Simulation summary

ZrO2:Sr (Pca2₁, 3.12% cation-site substitution, 1.56% of O sites vacant for charge balance) (film orientation (111), 0% biaxial strain, Zr31SrO63 simulation cell, one quasi-random structure) was studied in r2SCAN+rVV10, where its Sr effective coordination number equals 6.3, its average bond length of Sr equals 2.443 Å, its Zr effective coordination number equals 6.6, its average bond length of Zr equals 2.143 Å, its O effective coordination number equals 3.3 and its average bond length of O equals 2.144 Å. Within r2SCAN+rVV10, perovskite-type SrTiO3 in which barium replaces 1 of the strontium atoms in 4 formula units (coherent (111) film in the Pm phase at 0% in-plane strain) (remark: not checked against measurements; for one orientation of the dopants) is found to have an effective coordination number (ECoN) of Sr of 11.9, a maximum atomic displacement of Sr relative to its ideal position of 0.08 Å, an average Ti bond length of 1.952 Å, a length of the shortest bond to any titanium atom of 1.896 Å, an effective coordination number (ECoN) of Ti of 5.8 and a maximum atomic displacement of Ti relative to its ideal position of 0.11 Å. Within r2SCAN+rVV10, Sr-doped m-HfO2 (P21/c), 3.12 cat% Sr, with 1.56% compensating O vacancies (Hf31SrO63 SQS supercell, one configuration, matched to the polar phase's (001) plane at -1% biaxial strain, own lowest-energy orientation) is found to have a Sr effective coordination number of 5.6, an average bond length of Sr of 2.384 Å, a Hf effective coordination number of 6.6, an average bond length of Hf of 2.114 Å, an O effective coordination number of 3.4 and an average bond length of O of 2.116 Å.